DFT results

Crystal  Space group  Case  Method  Remark  Result
B18SiW5  P3m1  -  r2SCAN meta-GGA  -  volume 9.1 Å³/atom
yttrium indium selenide (YInSe3)  Pnma  -  r2SCAN+rVV10  -  energy of formation -1.35 eV/atom
zinc beryllium sulfide (ZnBe2S3)  Fdd2  (0 1 0) face  r2SCAN meta-GGA  on (010), nearest to S and Zn  barrier to splitting adsorbed H2 in r2SCAN 0.96 eV; barrier to splitting gaseous H2 in r2SCAN 0.875 eV; energy of H2's fragments side by side in r2SCAN 0.75 eV; transition-state energy for splitting H2 in r2SCAN 0.88 eV
BaHfS3  Pnma  neutral S vacancy, S-rich  r2SCAN+rVV10  -  defect formation energy 3.58 eV
Ag5SbS4  Cmc21  (100) surface  r2SCAN+rVV10  -  surface energy 0.47 J/m2
nickel zinc boride (Ni3ZnB2)  C2/m  (0 0 1) face  r2SCAN meta-GGA  on (001), next to Zn  energy of CO2's fragments side by side in r2SCAN 0.13 eV
ZrPt6Sn intermetallic  P4/mmm  -  r2SCAN+rVV10  -  volume 16.1 Å³/atom
Cd2HgSe2Te  Cmc2_1  -  r2SCAN+rVV10  -  energy of formation -0.50 eV/atom
AlGeO3  P-31m  compare: mixture  DFT-LDA  -  volume in LDA 11.40 Å³ per atom; formation energy in LDA -2.585 eV per atom
KBa15Sn8Te24  P1  -  HSEsol  -  net moment 0.00 μB/atom
Ba3NiO4  R-3c  (11-20) surface, on: cation  r2SCAN meta-GGA  with the H2O and NH3 split  adsorption energy of H2O on a metal or metalloid ion less that of NH3 -0.93 eV
BaFGaO4Sr2  I4/mcm  -  r2SCAN meta-GGA  -  net moment 0.00 μB/atom